First-principles data

an O vacancy near the interface of amorphous HfO2 on monolayer WS2, 6.1 Å into the amorphous HfO2 from interface 1, at a site bonded to 3 Hf by TASK (remark: one site in one model; one charge is only metastable; includes a wider rearrangement of the stack; not converged with the cell's size; a lower structure may be missing; the same calculation in HSE06 missed its lab check) -> Et − EV (+2/+1, ML WS2) 3.00 eV, Et − EV (+2/0, ML WS2) 2.95 eV